1. BaSr₃Nb₂Mo₂O₁₂ in P4/n: r2SCAN meta-GGA mass density 6.10 g/cm3, signed distance to the hull of all other phases (positive above) 5 meV atom⁻¹, cohesive energy per atom 6.20 eV per atom
2. PdCl₂ in P2₁/c: r2SCAN+rVV10 mass density 4.45 g/cm3, signed distance to the hull of all other phases (positive above) 71 meV atom⁻¹, cohesive energy per atom 3.00 eV per atom; vs expt.: PdCl2 (phase not stated): cohesive energy = 2.83 eV per atom (heats of formation); PdCl2 (rhombic, Pnnm): density = 4 g/cm³
3. Co₂O(SeO₄)Cl in P2₁/m: r2SCAN+U mass density 4.00 g/cm3, signed distance to the hull of all other phases (positive above) 103 meV atom⁻¹
4. ordered Hf₀.₅Zr₀.₅N in P6₃/mmc: r2SCAN meta-GGA mass density 10.40 g/cm3, cohesive energy per atom 7.38 eV per atom, total DOS at the Fermi energy 0.061 per eV per atom
5. CrF₃ in Pm3̄m: r2SCAN+U mass density 3.27 g/cm3; vs expt.: CrF3 (rhombohedral, R-3c): density = 3.8 g/cm³
6. Bi₂Mn₂Te₅ in P3̄m1: r2SCAN+rVV10 mass density 7.10 g/cm3, signed distance to the hull of all other phases (positive above) 23 meV atom⁻¹, cohesive energy per atom 3.10 eV per atom
7. CaCoPt₂Si₂ in Cmmm: r2SCAN meta-GGA mass density 9.71 g/cm3, signed distance to the hull of all other phases (positive above) 17 meV atom⁻¹, cohesive energy per atom 5.41 eV per atom, total DOS at the Fermi energy 0.35 per eV per atom
8. Mg₂ZrI₆ in P2₁/m: r2SCAN+rVV10 mass density 4.96 g/cm3, signed distance to the hull of all other phases (positive above) 24 meV atom⁻¹, cohesive energy per atom 3.18 eV per atom
9. Li₄EuYbSn₂ in P4/mmm: r2SCAN meta-GGA mass density 5.85 g/cm3, signed distance to the hull of all other phases (positive above) 4 meV atom⁻¹, cohesive energy per atom 2.67 eV per atom, total DOS at the Fermi energy 0.19 per eV per atom
10. Ag2HgSnS4 in I-42m: r2SCAN+rVV10 mass density 5.66 g/cm3, cohesive energy per atom 3.15 eV per atom; vs expt.: Ag2HgSnS4 (orthorhombic): density = 5.774 g/cm³ (calculated from lattice parameters, X-ray)
11. AgIrF₆ in P4₂/mcm: DFT (PBE) mass density 5.67 g/cm3, signed distance to the hull of all other phases (positive above) -25 meV atom⁻¹, cohesive energy per atom 3.51 eV per atom, total DOS at the Fermi energy 1.30 per eV per atom
12. CrV2O6 in P42nm: r2SCAN+U mass density 4.73 g/cm3, signed distance to the hull of all other phases (positive above) 41 meV atom⁻¹
13. Ca3La3Tl2N2 in Cmmm: DFT (PBE) mass density 6.27 g/cm3, signed distance to the hull of all other phases (positive above) -20 meV atom⁻¹, cohesive energy per atom 4.07 eV per atom, total DOS at the Fermi energy 0.59 per eV per atom
14. PbF₃ in R3̄m, NM calculation: r2SCAN meta-GGA mass density 7.45 g/cm3, cohesive energy per atom 3.63 eV per atom
15. TiCu₄Be in R3m: r2SCAN meta-GGA mass density 7.35 g/cm3, signed distance to the hull of all other phases (positive above) 24 meV atom⁻¹, cohesive energy per atom 4.11 eV per atom, total DOS at the Fermi energy 0.15 per eV per atom
16. YVB₄ in Cmmm: r2SCAN meta-GGA mass density 5.07 g/cm3, signed distance to the hull of all other phases (positive above) -15 meV atom⁻¹, cohesive energy per atom 6.36 eV per atom, total DOS at the Fermi energy 0.18 per eV per atom
17. BaCo2Ga9 in P6/mmm: r2SCAN meta-GGA mass density 6.98 g/cm3, cohesive energy per atom 3.42 eV per atom, total DOS at the Fermi energy 0.139 per eV per atom
18. Rb₂LiWCl₆ in P4/mmm: r2SCAN+U+rVV10 mass density 3.70 g/cm3, signed distance to the hull of all other phases (positive above) 83 meV atom⁻¹
19. Lu₂Mn₃Rh in Cmcm: r2SCAN meta-GGA mass density 9.56 g/cm3, cohesive energy per atom 4.34 eV per atom, total DOS at the Fermi energy 0.77 per eV per atom
20. HBr₂ in P2₁/c: r2SCAN+rVV10 mass density 3.47 g/cm3, signed distance to the hull of all other phases (positive above) 13 meV atom⁻¹, cohesive energy per atom 1.93 eV per atom
21. CaMn₂Sb₂ in P3̄m1: r2SCAN meta-GGA mass density 4.95 g/cm3, signed distance to the hull of all other phases (positive above) -74 meV atom⁻¹, cohesive energy per atom 3.37 eV per atom
22. U(PO₄)Cl in Cmcm: r2SCAN+U mass density 5.62 g/cm3
23. Mn₂Ge in P6₃/mmc: r2SCAN meta-GGA mass density 7.00 g/cm3, cohesive energy per atom 3.60 eV per atom, total DOS at the Fermi energy 0.411 per eV per atom
24. Ca₄Pb₃Te₂I₁₀ in P3̄m1: r2SCAN+rVV10 mass density 5.11 g/cm3, signed distance to the hull of all other phases (positive above) 4 meV atom⁻¹, cohesive energy per atom 3.37 eV per atom